Q: What does r2SCAN ΔSCF on r2SCAN+rVV10 geometries give for a Cl atom (bonded to 3 Ru of the surface; one of 2 alike) of reacted InCl3 (split into ClIn (on Ru) and 2 × Cl (on Ru)) on clean Ru(0001) (coverage 0.99 × 10¹⁴ cm⁻²) (remark: not checked against measurements; other products may be lower)?
A: The Cl 2p3/2 binding energy shift relative to Cl bonded to In in gas-phase InCl3 (work function of the adsorbate-free surface added) is -2.04 eV, the initial-state term of ΔEB(Cl 2p3/2) relative to Cl attached to In in InCl3 gas, after adding the work function Φ of the adsorbate-free surface is 1.01 eV and the final-state relaxation contribution to the Cl 2p3/2 chemical shift from chlorine bonded to indium in the free InCl3 molecule, vacuum-referenced by adding the adsorbate-free surface's work function is -3.05 eV.

Q: What does PBEsol ΔSCF on r2SCAN+rVV10 geometries give for a Cl atom (in ClMoO2; bonded to Mo) of the adsorbed product of the step MoO2Cl2 → MoO2Cl* + Cl* on bare Ir(111) (coverage 0.98 per nm²) (remark: not checked against measurements; the product may have lower forms)?
A: The Cl 2p3/2 binding energy shift relative to Cl bonded to Mo in gas-phase MoO2Cl2 (work function of the adsorbate-free surface added) is -2.44 eV.

Task: estimate the RPBE ΔSCF on r2SCAN+rVV10 geometries result for a Cl atom (in Cl2Si; bonded to Si; one of 2 alike) of reacted SiH2Cl2 (split into Cl2Si (on Co) and 2 × H (on Co)) on bare Co(0001) (coverage 1.19 per nm²) (remark: not checked against measurements; other products may be lower).
Answer: Cl 2p3/2 binding energy shift relative to Cl bonded to Si in gas-phase SiH2Cl2 (work function of the adsorbate-free surface added) -2.58 eV

Task: estimate the r2SCAN ΔSCF on r2SCAN+rVV10 geometries result for a Cl atom (bonded to Si, and to Al of the surface) of intact adsorbed SiH2Cl2 on am-Al2O3 with a surface F concentration of 7.2 at./nm² (coverage 0.90 × 10¹⁴ cm⁻²) (remark: not checked against measurements; one small patch, and a learned potential made the glass; the surface is metastable, as it has a lower form).
Answer: Cl 2p3/2 XPS chemical shift referenced to the Cl atom bonded to Si in the free SiH2Cl2 molecule 0.41 eV, Cl 2p3/2 BE shift, initial-state part (reference: Cl bonded to Si in gas-phase SiH2Cl2) 1.49 eV and final-state contribution to the Cl 2p3/2 core-level shift relative to Cl bonded to Si in gas-phase SiH2Cl2 -1.08 eV

Task: estimate the r2SCAN ΔSCF on r2SCAN+rVV10 geometries result for a Cl atom (in ClH2Si; bonded to Si) of the adsorbed product of the step N-H* + SiH2Cl2 → N-SiH2Cl* + HCl on (0001) face of beta-Si3N4 bearing 6.0 NH2 and 6.0 NH species per square nanometre (coverage 0.67 × 10¹⁴ cm⁻²) (remark: not checked against measurements; the product may have lower forms).
Answer: Cl 2p3/2 XPS chemical shift referenced to the Cl atom bonded to Si in the free SiH2Cl2 molecule -2.40 eV, Cl 2p3/2 BE shift, initial-state part (reference: Cl bonded to Si in gas-phase SiH2Cl2) -1.23 eV and final-state contribution to the Cl 2p3/2 core-level shift relative to Cl bonded to Si in gas-phase SiH2Cl2 -1.17 eV

Q: What does RPBE ΔSCF on r2SCAN+rVV10 geometries give for a Cl atom (bonded to Al of the surface) of the adsorbed product of the step MoO2Cl2 → MoO2Cl* + Cl* on clean Al(111) (coverage 0.91 × 10¹⁴ cm⁻²) (remark: not checked against measurements; not fully relaxed in its magnetic state; the product may have lower forms)?
A: The Cl 2p3/2 binding energy shift relative to Cl bonded to Mo in gas-phase MoO2Cl2 (work function of the adsorbate-free surface added) is -4.25 eV.

Q: What does HSE06 ΔSCF on r2SCAN+rVV10 geometries give for a Cl atom (bonded to Al, and to Si of the surface; one of 2 alike) of intact adsorbed AlCl3 on adsorbate-free Si(100) with buckled Si-Si dimers in a p(2×2) arrangement (coverage 0.85 × 10¹⁴ cm⁻²) (remark: not checked against measurements)?
A: The Cl 2p3/2 XPS chemical shift referenced to the Cl atom bonded to Al in the free AlCl3 molecule is -1.61 eV.

Q: What does HSE06 ΔSCF on r2SCAN+rVV10 geometries give for a Cl atom (bonded to Hf; one of 2 alike) of intact adsorbed HfCl4 on bare GaAs(110) surface (coverage 0.74 × 10¹⁴ cm⁻²) (remark: not checked against measurements)?
A: The Cl 2p3/2 XPS chemical shift referenced to the Cl atom bonded to Hf in the free HfCl4 molecule is -2.39 eV.

Q: What does r2SCAN ΔSCF on r2SCAN+rVV10 geometries give for a Cl atom (bonded to Mo) of intact adsorbed MoO2Cl2 on bare MgO(100) surface (coverage 0.71 × 10¹⁴ cm⁻²) (remark: not checked against measurements; a bond of the surface opens; less sure, as electrons probably drifted into a level that the hole pulls down)?
A: The Cl 2p3/2 XPS chemical shift referenced to the Cl atom bonded to Mo in the free MoO2Cl2 molecule is -3.37 eV and the final-state contribution to the Cl 2p3/2 core-level shift relative to Cl bonded to Mo in gas-phase MoO2Cl2 is -1.20 eV.

Q: What does PBEsol ΔSCF on r2SCAN+rVV10 geometries give for a Cl atom (bonded to Al, and to Si of the surface) of intact adsorbed AlCl3 on bare NiSi(010), in the setting Pnma, whose b is the shortest axis (coverage 0.89 per nm²) (remark: not checked against measurements; the thin slab distorts; the surface is metastable, as it has a lower form)?
A: The Cl 2p3/2 binding energy shift relative to Cl bonded to Al in gas-phase AlCl3 (work function of the adsorbate-free surface added) is -2.22 eV.

Task: estimate the r2SCAN ΔSCF on r2SCAN+rVV10 geometries result for a Cl atom (in Cl5Ta; bonded to Ta; Cl-Ta 2.32 Å; one of 3 alike) of reacted TaCl5 (inserted into a surface Si-O bond) on dehydrated a-SiO2 (strained, exposed Si sites, 1.4 free OH nm⁻²) (coverage 0.69 × 10¹⁴ cm⁻²) (remark: not checked against measurements; one small patch, and a learned potential made the glass; the surface is metastable, as it has a lower form; other products may be lower).
Answer: Cl 2p3/2 XPS chemical shift from gas-phase TaCl5 (reference averaged over its chemically distinct Cl atoms bonded to Ta) -1.52 eV, initial-state part of the Cl 2p3/2 shift (relative to Cl bonded to Ta in gaseous TaCl5, the mean over its unlike such atoms) -0.81 eV and final-state (screening) part of the Cl 2p3/2 shift (relative to Cl bonded to Ta in gaseous TaCl5, the mean over its unlike such atoms) -0.71 eV

Task: estimate the PBEsol ΔSCF on r2SCAN+rVV10 geometries result for a Cl atom (bonded to Si, and to Zn of the surface) of intact adsorbed SiCl4 on bare a-InGaZnO4 (coverage 0.86 × 10¹⁴ cm⁻²) (remark: not checked against measurements; one small patch, and a learned potential made the glass; at best metastable, as a reacted form is lower).
Answer: Cl 2p3/2 XPS chemical shift referenced to the Cl atom bonded to Si in the free SiCl4 molecule -1.20 eV